First-principles data

| Formula | Space group | Case | Theory | Remark | Highest zone-center phonon frequency [cm⁻¹] |
|---|---|---|---|---|---|
| Au1 In1 Ni1 | Imma | uniaxially strained by +3% along [010] | hybrid DFT (HSE06) | without LO-TO splitting | 238 |
| RbAg3Te2 | P-3m1 | +0.8% biaxial strain in the (0001) plane | DFT-PBEsol | without LO-TO splitting | 229 |
| Nb1 O6 Sc1 Sr2 | Fm-3m | lattice fixed to that of Sr2AlNbO6 | r²SCAN+D3(BJ)-ATM | without LO-TO splitting | 1014 |
| S5 Se1 Sn2 Zr1 | P3m1 | lattice fixed to that of TiSn2S5Se | MACE-MPA-0+D3(BJ) (machine-learned potential) | without LO-TO splitting | 359 |
| Bi1 O1 P1 Sr4 | I4mm | - | DFT-PBEsol | without LO-TO splitting | 317 |
| Cu3AsTe2Se2 | C2 | +2% uniaxial strain along [001] | DFT (r2SCAN) | without LO-TO splitting | 206 |
| Al6P3As2Sb | Pmm2 | - | PET-MAD-S 1.6 (machine-learned potential) | without LO-TO splitting | 447 |
| Be1 Cd1 Hg1 Se3 | P3m1 | - | DFT (r2SCAN) | without LO-TO splitting | 525 |
| Ca2 Ni1 Rh3 | R-3m | [1-100] axis strained by +2%, remaining dimensions unchanged | PET-OMat-S (machine-learned potential) | without LO-TO splitting | 240 |
| YRu2Ga3 | P6/mmm | - | hybrid DFT (HSE06) | without LO-TO splitting | 293 |
| Y3AgAl5 | P-62m | - | PET-MAD-S 1.6 (machine-learned potential) | without LO-TO splitting | 290 |
| Ag1 Au1 Ba2 O4 | C2/m | - | hybrid DFT (HSE06) | without LO-TO splitting | 608 |